Formula & Space group & Case & Method & Remark & Result \\
\hline
alpha-aluminum fluoride & - & Ni_{i} & DD-RSH-CAM & a lower state may be missing; less sure for a partly filled d or f shell; the carriers may be the host's own; a charge may not be stable; the host's gap may be too wide; the guest may have taken a host atom's site; this method missed its lab check & charge-state transition level (2+/3+) referenced to the VBM 2.01 eV; charge-state transition level (2+/3+) under the CBM 13.51 eV \\
hexagonal molybdenum ditelluride & - & Mg_{i} & HSE06 & a lower state may be missing; a less sure level; may be too deep; a charge may not be stable; this method missed its lab check & charge-state transition level (0/+) referenced to the VBM 1.05 eV; charge-state transition level (0/+) under the CBM 0.16 eV \\
gallium nitride (GaN) & - & Pd_{Ga}, total magnetic moment 2 μB for q = +1 and 3 μB for q = 0 & HSE06 & - & charge-state transition level (0/+) referenced to the VBM 0.55 eV; charge-state transition level (0/+) under the CBM 2.66 eV \\
Ta on W's site beside O on Se's site in free-standing monolayer 2H-WSe2 & - & - & dielectric-dependent range-separated hybrid r2SCAN & depends on the cell's size; such values missed their lab check & charge-state transition level (0/+) referenced to the VBM 0.00 eV; charge-state transition level (0/+) under the CBM 2.58 eV; position of the +1/0 defect transition level relative to E_vac -5.77 eV \\
IGZO (InGaZnO4) & P2/m & (Va_{O} + Mg_{Zn}) complex, cation-ordered cell, O site with 3 In + 1 Zn neighbours and average bond length 2.12 Å, M = 0 μB at charge +2, M = 1 μB at charge +1 & DD-r2SCAN & one charge is never the lowest (negative U); the pair isn't bound at some charges & charge-state transition level (+/2+) referenced to the VBM 3.20 eV; charge-state transition level (+/2+) under the CBM 0.89 eV \\
cadmium telluride (CdTe) & - & H_{i}, ground-state structure at each charge state q & DD-r2SCAN & not checked against measurements & charge-state transition level (-/+) referenced to the VBM 1.37 eV; dε(+1/-1)/dP, referenced to the VBM -68 meV/GPa; pressure coefficient of EC − ε(+1/-1) 151 meV/GPa \\
ordered Hf0.5Zr0.5O2 & Pc & W_{Hf}, ordered alloy, ground-state structure in each charge state & DD-r2SCAN & not checked against measurements & charge-state transition level (+/2+) referenced to the VBM 3.34 eV; dε(+2/+1)/dP, referenced to the VBM -1 meV/GPa; pressure coefficient of EC − ε(+2/+1) 14 meV/GPa \\
N_O defect in a-In-Zn-O (In/Zn = 2/1) & - & fourfold O site in the pristine host, with Zn at 2.09 Å and In at 2.15, 2.17 and 2.21 Å & HSE06 & a learned potential made the glass; not checked against measurements, and a related check on crystals missed; one site in one model & charge-state transition level (-/+) referenced to the VBM 1.61 eV \\
monoclinic hafnium oxide & - & (H_{i} + La_{Hf}) complex, M_tot = 1 μ_B at q = -1, M_tot = 0 μ_B at q = -2, metastable state at q = -1 & HISS & one charge is never the lowest (negative U); this method missed its lab check & charge-state transition level (2-/-) referenced to the VBM 3.12 eV; charge-state transition level (2-/-) under the CBM 3.46 eV \\
silicon (Si) & - & (Va_{Si} + As_{Si}) complex, total magnetic moment 0 μB for q = +1 and 1 μB for q = 0 & HSE06 & - & charge-state transition level (0/+) referenced to the VBM 0.20 eV; charge-state transition level (0/+) under the CBM 0.94 eV \\
cubic aluminum phosphide & - & Ni_{i} & DD-RSH-CAM & a lower state may be missing; less sure for a partly filled d or f shell; this method missed its lab check & charge-state transition level (+/2+) referenced to the VBM 0.71 eV; charge-state transition level (+/2+) under the CBM 1.78 eV \\
vanadium on S's site in free-standing monolayer 2H-WS2 & - & - & dielectric-dependent range-separated hybrid r2SCAN & such values missed their lab check & charge-state transition level (0/+) referenced to the VBM 0.82 eV; charge-state transition level (0/+) under the CBM 2.11 eV; position of the +1/0 defect transition level relative to E_vac -5.61 eV; charge-state transition level (-/0) referenced to the VBM 2.21 eV; charge-state transition level (-/0) under the CBM 0.71 eV; position of the 0/-1 defect transition level relative to E_vac -4.22 eV \\